Simulation summary

We ran PBE+D3 on a (112̄0)-oriented surface of trigonal Cd₂SeTe [P3m1] (9.1 Å thick layer) and found that its electron affinity is 4.14 eV.

We ran LDA on a 2D sheet of orthorhombic CrGaS₂Br₂ [Pmm2] (2-layer slab) and found that its electron affinity is 5.74 eV.

When a 2D sheet of trigonal PtPBr [P3m1] (5-layer slab) is calculated with LDA (remark: doubtful), the electron affinity is 4.90 eV.

When a 2D sheet of Ga₂SeS is calculated with LDA (remark: doubtful), the electron affinity is 3.92 eV.

When a (112̄0)-oriented surface of trigonal Hg₂SSe [P3m1] (6.4 Å thick layer) is calculated with RPBE, the electron affinity is 4.22 eV.

When a 2D sheet of monoclinic ZrSSe [C2/m] (2-layer slab) is calculated with LDA, the electron affinity is 5.50 eV.

We ran LDA on a (010)-oriented surface of monoclinic MgCd₄STe₄ [Cm] (6.9 Å thick layer) and found that its electron affinity is 3.91 eV.

In the lab, SnO (P4/nmm) shows an electron affinity of 3.8 eV (printed film about 4 nm thick, UPS). When a 2D sheet of orthorhombic stannous oxide (SnO) [Pmn2₁] (layer number N = 1) is calculated with HSE06, the electron affinity is 2.56 eV.